Computed values

Calculations on the point defect Cᵢ× in Zr₄InC₂S (#187) (32-atom cell, from the pure elements) with r2SCAN yield a formation energy of 2.44 eV.
Calculations on the point defect Hfᵢ× in HfPt₃S₂Se₆ (#8) (24-atom cell, from the pure elements) with LDA (remark: doubtful: it includes the strain energy of another functional's geometry) yield a formation energy of -2.13 eV.
Calculations on the point defect Vac_Sb× (site 1 of 7) in In₂Ga₅Sb₇ (#160) (42-atom cell, from the pure elements) with PBEsol (remark: doubtful) yield a formation energy of 2.70 eV.
Calculations on the point defect Alᵢ× in CuAlGe (#216) (24-atom cell, from the pure elements) with rSCAN (remark: doubtful: it includes the strain energy of another functional's geometry) yield a formation energy of 2.17 eV.
Calculations on a neutral La vacancy (next to 4 Cl and 2 In) in La4InCl5 (C2/m) (30-atom cell, from the pure elements) with SevenNet-0 (machine-learned potential) (remark: doubtful) yield a formation energy of 0.13 eV.
With r2SCAN, we obtain for a neutral Al-on-N antisite (site 1 of 2) in Ti5Al2N3 (R-3m) (40-atom cell, from the pure elements) a formation energy of 9.02 eV.
With r2SCAN, we obtain for the point defect Ta_Co× in Ta₄CoP (#97) (24-atom cell, from the pure elements) a formation energy of 3.36 eV.
Calculations on the point defect Cᵢ× in Ce₂NiGa₁₀ (#139) (26-atom cell, from the pure elements) with PBEsol yield a formation energy of 2.32 eV.
With PBEsol, we obtain for the point defect Vac_Cl× (next to 1 Cu and 1 Pd) in Cs₂PdCuCl₆ (#139) (30-atom cell, from the pure elements) a formation energy of 1.40 eV.
Calculations on the point defect Vac_Ga× in BaSrGa₄O₈ (#44) (28-atom cell, from the pure elements) with r²SCAN+D3(BJ)-ATM yield a formation energy of 9.94 eV.
Calculations on the point defect Bᵢ× in CoNi₇ (#225) (32-atom cell, Ni-rich) with r2SCAN (remark: doubtful: it includes the strain energy of another functional's geometry) yield a formation energy of 0.82 eV.
With r²SCAN+rVV10, we obtain for a neutral In vacancy in Rh7In (Fm-3m) (32-atom cell, In-rich) a formation energy of 2.69 eV.